We ran r2SCAN+rVV10 on the band of the rock of CH3 bonded to N (one mode per cell) at the reacting site after the step O-H* + (O)2Hf(NEtMe)2* → (O)3Hf(NEtMe)* + HNEtMe (earlier: Hf(NEtMe)4 binds at O-H and loses NEtMe as HNEtMe, then the grafted group loses NEtMe as HNEtMe to another O-H) on SiO2 (amorphous, surface OH: 4.1 nm⁻²) (lateral cell size 1.5 nm²) (remark: one small patch, and a learned potential made the glass; the product may have lower forms) and found that its fraction of the band's vibrational character from the assigned motion is 80 %.
We ran r2SCAN+rVV10 on the band of the skeletal bend at Y bonded to six O (mixed with the skeletal bend at Si bonded to three C and O; one mode per cell) at the reacting site after the step O-H* + SiMe3(NMe2) → O-SiMe3* + HNMe2 on hydroxylated (111) facet of bixbyite-structured Y2O3 with 3.1 bridged OH groups/nm² (lateral cell size 1.9 nm²) (remark: the product may have lower forms; less sure, as it couples to atoms that were held) and found that its fraction of the band's vibrational character from the assigned motion is 35 %.
When the band of the umbrella of CH3 bonded to two Ru (mixed with the antisymmetric deformation of CH3 bonded to two Ru; one mode per cell) at the reacting site after the step AlMe3 → AlMe2* + Me* on bare Ru(0001) surface (lateral cell size 1.0 nm²) is calculated with r2SCAN+rVV10 (remark: the product may have lower forms), the fraction of the band's vibrational character from the assigned motion is 72 %.
We ran r2SCAN+rVV10 on the band of the skeletal bend at CH bonded to two C and Rh (mixed with the skeletal bend at Rh bonded to two C and 9 Rh; bend of CH bonded to two C and Rh; the highest in wavenumber of 3 such; one mode per cell) at the reacting site after the step RuCp2 → Ru(C5H5)* + C5H5* on bare Rh(111) (1.0 nm² cell) (remark: the product may have lower forms) and found that its fraction of the band's vibrational character from the assigned motion is 56 %.
We ran r2SCAN+rVV10 on the band of the twist of BH2 bonded to two Ge (mixed with the wag of H bonded to B and Ge; one mode per cell) at the reacting site after the step B2H6(g) → BH3* + BH3(g) (at two bonded surface atoms (bare Ge and bare Ge)) on otherwise H-covered Si(110) (1.3 nm² cell) (remark: the product may have lower forms) and found that its fraction of the band's vibrational character from the assigned motion is 46 %.
When the band of the bend of OH bonded to Ga and In (one mode per cell) at the reacting site after the step O-H* + O-SiH2(NHtBu)* → (O)2SiH2* + tBuNH2 (earlier: SiH2(NHtBu)2 binds at O-H and loses NHtBu as tBuNH2) on amorphous InGaZnO4 with 6.9 OH per nm² (1.2 nm² cell) is calculated with r2SCAN+rVV10 (remark: one small patch, and a learned potential made the glass; the product may have lower forms), the fraction of the band's vibrational character from the assigned motion is 71 %.
When the band of the skeletal bend at CH bonded to two C and Ru (mixed with the skeletal bend at Ru bonded to six C and N; skeletal bend at C bonded to O and Ru; the lower in wavenumber of 2 such; 2 modes per cell) at the reacting site after the step Ru(chd)(CO)3 → Ru(chd)(CO)2* + CO (chd = 1,3-cyclohexadiene) on β-Si3N4(0001) with 6.0 NH2 and 6.0 NH per nm² (1.5 nm² cell) is calculated with r2SCAN+rVV10 (remark: the product may have lower forms), the fraction of the band's vibrational character from the assigned motion is 37 %.
We ran r2SCAN+rVV10 on the band of the Al-O stretch of OH bonded to two Al and Hf (mixed with the motion of the slab's own bonds; antisymmetric Al-O stretch of OH bonded to two Al; the lower in wavenumber of 2 such; one mode per cell) at the reacting site before the step O-H* + (O)2HfCl2* → (O)3HfCl* + HCl (earlier: HfCl4 binds at O-H and loses Cl as HCl, then the grafted group loses Cl as HCl to another O-H) on hydroxylated α-Al2O3(0001) (15.3 bridging OH/nm²) (lateral cell size 1.4 nm²) (remark: less sure, as it couples to atoms that were held) and found that its fraction of the band's vibrational character from the assigned motion is 23 %.
When the band of the antisymmetric La-O stretch of OH bonded to three La (mixed with the bend of OH bonded to three La; 2 modes per cell) at the reacting site after the step O-H* + MoO2Cl2 → O-MoO2Cl* + HCl on hydroxylated hexagonal La2O3(0001), with 10.0 OH per nm² (1.2 nm² cell) is calculated with r2SCAN+rVV10 (remark: one of several forms of this termination; the product may have lower forms; less sure, as it couples to atoms that were held), the fraction of the band's vibrational character from the assigned motion is 38 %.
When the band of the rock of NH2 bonded to two Hf (2 modes per cell) at the reacting site after the step N-H* + HfCl4 → N-HfCl3* + HCl on m-HfO2(001), aminated, with bridging NH2 and bridging OH densities of 3.8 and 3.8 per nm² respectively (lateral cell size 1.1 nm²) is calculated with r2SCAN+rVV10 (remark: the product may have lower forms; less sure, as it couples to atoms that were held), the fraction of the band's vibrational character from the assigned motion is 73 %.
We ran r2SCAN+rVV10 on the band of the twist of BH2 bonded to two Ge (mixed with the wag of H bonded to B and Ge; one mode per cell) at the reacting site after the step B2H6(g) → BH3* + BH3(g) (at the two atoms of one dimer (bare Ge and bare Ge)) on otherwise H-passivated Ge(001)-(2×1) surface (lateral cell size 2.6 nm²) (remark: the product may have lower forms) and found that its fraction of the band's vibrational character from the assigned motion is 57 %.
We ran r2SCAN+rVV10 on the band of the rock of CH3 bonded to Si (the highest in wavenumber of 3 such; 3 modes per cell) at the reacting site after the step SiMe3(NMe2) → SiMe3* + NMe2* on bare GaN(10-10) (1.0 nm² cell) (remark: the product may have lower forms) and found that its fraction of the band's vibrational character from the assigned motion is 75 %.
When the band of the bend of CH bonded to two C and Ir (the 3rd highest in wavenumber of 6 such; one mode per cell) at the reacting site after the step Pt(MeCp)Me3 → Pt(MeCp)Me2* + Me* on bare Ir(111) surface (lateral cell size 1.0 nm²) is calculated with r2SCAN+rVV10 (remark: other bonds also changed, which the equation doesn't show; the product may have lower forms), the fraction of the band's vibrational character from the assigned motion is 54 %.
When the band of the Zr-O stretch of OH bonded to Hf and Zr (one mode per cell) at the reacting site after the step O-HfCl3* + H2O → O-HfCl2(OH)* + HCl (earlier: HfCl4 binds at O-H and loses Cl as HCl) on hydroxyl-covered monoclinic ZrO2(-111) with 4.5 bridged OH groups per nm² (lateral cell size 1.3 nm²) is calculated with r2SCAN+rVV10 (remark: the product may have lower forms; less sure, as it couples to atoms that were held), the fraction of the band's vibrational character from the assigned motion is 68 %.
When the band of the rock of CH3 bonded to Mg and Si (mixed with the rock of CH3 bonded to Si; the lower in wavenumber of 2 such; 2 modes per cell) at the reacting site after the step SiMe3(NMe2) → SiMe3* + NMe2* on bare (100) facet of MgO (lateral cell size 1.4 nm²) is calculated with r2SCAN+rVV10 (remark: the product may have lower forms), the fraction of the band's vibrational character from the assigned motion is 49 %.